Calculated properties

Calculations on Nb₃Cr₃N in Fd3̄m, cubic with DFT-r2SCAN yield a μ_Nb of -0.04 Bohr magnetons.